Q: What does r2SCAN give for a neutral Rh vacancy (site 1 of 2) in MgWRh6 [P4/mmm] (32-atom cell)?
A: The density of states within about 0.4 eV of the Fermi level is 0.833 states/eV per atom.

Q: What does HSE06 give for AlIr2ZrCa [I-4m2] (remark: doubtful: it includes the strain energy of another functional's geometry)?
A: The energy of formation is -0.8 eV per atom.

Task: estimate the HSE06 result for Ta2Sn4Pt2PSe15 [Cm] (close pair) (remark: doubtful: it includes the strain energy of another functional's geometry).
Answer: interaction energy of the pair (negative for attraction) -0.204 eV

Task: estimate the PBEsol result for a neutral Cu interstitial in PtS2O8 [C2/m] (33-atom cell).
Answer: net spin moment of the cell 1 μB and largest spin moment on one atom 0.591 μB

Task: estimate the r2SCAN result for V2Pt3 [I4/mmm].
Answer: energy of formation -0.6 eV per atom

Q: What does r2SCAN give for the Pt2Fe(001) surface [I4_1/amd] (11.5 Å film)?
A: The density of states within about 0.2 eV of the Fermi level is 0.735 states/eV per atom and the largest spin moment on one atom is 3.603 μB.

Task: estimate the HSE06 result for the SnTa(001) surface [P2_13] (10.8 Å film).
Answer: density of states within about 0.2 eV of the Fermi level 0.346 states/eV per atom

Q: What does r²SCAN+SOC give for Sb_{Au} in AuTi3H3 [Pm-3n] (1 in 4)?
A: The substitution energy is 0.2 eV.

Task: estimate the HSE12 result for the (001) surface of K2UO4 [I4/mmm] (13.2 Å film) (remark: doubtful: the k-points may have missed a band edge, or a crossing of bands).
Answer: theoretical band gap 4.7 eV

Task: estimate the PBEsol result for As substituting for Si in WSi [P4/nmm] (1 in 16).
Answer: substitution energy 0.8 eV

Task: estimate the r²SCAN+rVV10 result for the Cu4Mn3Ge2(10-10) surface [P-62m] (6.0 Å film).
Answer: net moment 1.3 μB per atom

Q: What does PET-OMat-S (machine-learned potential) give for Al2Pd5Mg [Fmmm]?
A: The volume is 15 Å³ per atom.

Q: What does PET-OMat-S (machine-learned potential) give for a neutral S vacancy (next to 2 Co, 1 Cr and 1 Mg) in MgCoCrS4 [Imma] (28-atom cell, from the pure elements)?
A: The defect formation energy is 2.5 eV.

Task: estimate the revPBE0 result for V_{Th}^{×} in thorium(IV) sulfide [Fm-3m] (48-atom cell).
Answer: theoretical widest gap near the Fermi level 2.150 eV, net spin moment of the cell 4 μB and largest spin moment on one atom 0.272 μB

Task: estimate the HSE06 result for the AgYLaCa(110) surface [P4mm] (10.2 Å film).
Answer: density of states within about 0.2 eV of the Fermi level 0.768 states/eV per atom

Task: estimate the r²SCAN+rVV10 result for lithium zinc germanate [Pmn2_1].
Answer: hole mass (harmonic mean over directions) 1.373 m_e

Task: estimate the r²SCAN+SOC result for In_{Sn} (site 3 of 4) in Sn4TaS7Se3 [P3m1] (1 in 12) (remark: doubtful: it includes the strain energy of another functional's geometry).
Answer: substitution energy 0.1 eV

Q: What does SCAN give for N_{C} in LuB2C2 [P4/mbm] (25% N)?
A: The density of states within about 0.4 eV of the Fermi level is 0.166 states/eV per atom.

Q: What does TM give for the AuPtTi(110) surface [P4/nmm] (9.5 Å film) (remark: doubtful)?
A: The density of states within about 0.2 eV of the Fermi level is 0.610 states/eV per atom.

Task: estimate the PBEsol result for La6CO5 [C2/m].
Answer: density of states within about 0.4 eV of the Fermi level 0.379 states/eV per atom, shear modulus (Hill average) 66.21 GPa, Young's modulus (Hill average) 169.9 GPa, Poisson's ratio (Hill average) 0.283, longitudinal speed of sound in a polycrystal 5.416 km/s and transverse speed of sound in a polycrystal 2.978 km/s

Q: What does r2SCAN give for a neutral N vacancy (site 4 of 7) in Ga4Al4N7P [Cm] (32-atom cell)?
A: The mean outward shift of the defect site's first shell of neighbours is -0.004 Å and the largest shift of a host atom is 0.240 Å.

Q: What does DSH give for Ga3In2ScN6 [P3m1]?
A: The theoretical widest gap near the Fermi level is 1.887 eV and the theoretical gap between filled and empty levels is 1.887 eV.

Task: estimate the PET-OMat-S (machine-learned potential) result for Se_{S} in Bi2La3S [P-3m1] (1 in 4).
Answer: substitution energy 0.2 eV

Q: What does r²SCAN+D3(BJ) give for the Hf6NO(11-20) surface [R-3] (11.0 Å film) (remark: doubtful: it includes the strain energy of another functional's geometry)?
A: The surface energy is 2.9 J/m².